{"formula": "GaN2Ti3", "sg": "P6_3/mmc", "xc": "r²SCAN", "mean density of states in a window of roughly ±0.4 eV centred on EF [states/eV per atom]": 0.469}
{"formula": "Al8Ni3Rh3Ru2", "sg": "P4/mmm", "case": "+1% biaxial strain in the (001) plane", "xc": "r²SCAN", "mean density of states in a window of roughly ±0.4 eV centred on EF [states/eV per atom]": 0.332, "elastic strain energy [meV/atom]": 2.816, "half-trace of the in-plane stress tensor (compression negative) [GPa]": 3.369}
{"formula": "Mn2P", "sg": "I4/mcm", "xc": "AM05", "mean density of states in a window of roughly ±0.4 eV centred on EF [states/eV per atom]": 1.271}
{"formula": "CuGeP3Si", "sg": "P1", "case": "Cm order with 71% unlike pairs", "xc": "r²SCAN", "mean density of states in a window of roughly ±0.4 eV centred on EF [states/eV per atom]": 0.081}
{"formula": "Fe2Co3Ga", "sg": "P-3m1", "case": "+3% biaxial strain in the (0001) plane, other dimensions held", "xc": "GGA-PBEsol", "mean density of states in a window of roughly ±0.4 eV centred on EF [states/eV per atom]": 0.608, "DOS spin polarization near EF [%]": -36.42, "largest local magnetic moment (spin contribution) [μ_B]": 2.823, "half-trace of the in-plane stress tensor (compression negative) [GPa]": 13.22}
{"formula": "NiPtTe10", "sg": "C2/m", "case": "-1% biaxial strain in the (001) plane", "xc": "HISS", "mean density of states in a window of roughly ±0.4 eV centred on EF [states/eV per atom]": 0.265}
{"formula": "Co2Fe9Mn3Ni", "sg": "Cm", "xc": "HSE", "mean density of states in a window of roughly ±0.4 eV centred on EF [states/eV per atom]": 0.404, "DOS spin polarization near EF [%]": -51.06, "largest local magnetic moment (spin contribution) [μ_B]": 3.433}
{"formula": "Co2O6PdRh", "sg": "R3", "case": "R3 order with 25% unlike pairs", "xc": "GGA-PBEsol", "mean density of states in a window of roughly ±0.4 eV centred on EF [states/eV per atom]": 0.486, "DOS spin polarization near EF [%]": 14.06, "largest local magnetic moment (spin contribution) [μ_B]": 0.333}
{"formula": "CCr2PtW", "sg": "P4/mmm", "case": "+1% biaxial strain in the (001) plane, other dimensions held", "xc": "r2SCAN+rVV10", "mean density of states in a window of roughly ±0.4 eV centred on EF [states/eV per atom]": 0.683, "largest local magnetic moment (spin contribution) [μ_B]": 1.930, "elastic strain energy [meV/atom]": 4.324, "half-trace of the in-plane stress tensor (compression negative) [GPa]": 5.257}
{"formula": "LaCuV2O7Cl", "sg": "P4/mmm", "case": "on the lattice of LaCuTa2O7Cl", "xc": "GGA-PBEsol", "mean density of states in a window of roughly ±0.4 eV centred on EF [states/eV per atom]": 0.386, "DOS spin polarization near EF [%]": -22.86, "largest local magnetic moment (spin contribution) [μ_B]": 0.477}
{"formula": "Mn4P3", "sg": "C2/m", "case": "on the lattice of Mn4As3", "xc": "r²SCAN", "mean density of states in a window of roughly ±0.4 eV centred on EF [states/eV per atom]": 0.565, "DOS spin polarization near EF [%]": -12.87, "largest local magnetic moment (spin contribution) [μ_B]": 4.103}
{"formula": "CoRu", "sg": "P-3m1", "case": "on the lattice of CoFe", "xc": "HSE", "mean density of states in a window of roughly ±0.4 eV centred on EF [states/eV per atom]": 0.580, "DOS spin polarization near EF [%]": -1.48, "largest local magnetic moment (spin contribution) [μ_B]": 2.241}
{"formula": "BP3Ta8", "sg": "P422", "xc": "GAM", "mean density of states in a window of roughly ±0.4 eV centred on EF [states/eV per atom]": 0.518}
{"formula": "C20H16Br4InS8Se8", "sg": "P-1", "case": "at 1 GPa", "xc": "HSE06+D3(BJ)", "mean density of states in a window of roughly ±0.4 eV centred on EF [states/eV per atom]": 0.053}
{"formula": "Ni5O3S5", "sg": "Cm", "xc": "GGA-PBEsol", "mean density of states in a window of roughly ±0.4 eV centred on EF [states/eV per atom]": 0.602}
{"formula": "Mg3NbIr4", "sg": "Cmmm", "xc": "GGA-PBEsol", "mean density of states in a window of roughly ±0.4 eV centred on EF [states/eV per atom]": 0.289, "energy difference ΔE with respect to the P4/mmm ordered configuration [meV/atom]": 9.874}